DFT (PBEsol) run on HfZr₂CrF₁₂ [R3̄m], +1.2% equibiaxial strain in (0001) finished: lattice constant a = 5.953 Å, unit-cell parameter c = 28.03 Å, mass density = 3.711 g cm⁻³, average nearest-neighbor distance = 2.021 Å, minimum distance from Cr to its nearest neighbors = 2.149 Å, maximum first-shell bond length around chromium = 2.149 Å
DFT (PBE) run on GaAl₂Sb₃ [P3m1] finished: lattice constant a = 4.395 Å, unit-cell parameter c = 10.76 Å, mass density = 4.508 g cm⁻³, average nearest-neighbor distance = 2.690 Å
r2SCAN meta-GGA run on TaW₃ [Ama2] finished: lattice constant a = 5.105 Å, unit-cell edge length b = 7.227 Å, unit-cell parameter c = 7.229 Å, mass density = 18.24 g cm⁻³, average nearest-neighbor distance = 2.624 Å
DFT (PBEsol) run on Mg2CdHg3O6 [R3], +1% biaxial strain in the (0001) plane finished: lattice constant a = 6.041 Å, unit-cell parameter c = 17.36 Å, mass density = 7.800 g cm⁻³, average nearest-neighbor distance = 2.073 Å, minimum distance from Cd to its nearest neighbors = 2.152 Å, maximum first-shell bond length around cadmium = 2.239 Å